First-principles data

compound & symmetry & system & functional & result \\
\hline
GaBi₃S₆ & Cmc2₁ & Mg on the Ga site & DD-RSH-CAM & charge-state transition level (+/-) referenced to the VBM 1.02 eV; charge-state transition level (+/-) under the CBM 1.10 eV \\
(001)-oriented RhBa₂O₄ surface & I4/mmm & outermost layer O, subsurface Ba & r²SCAN & scalar surface stress ½ Tr f (positive if tensile) 1.2 N/m \\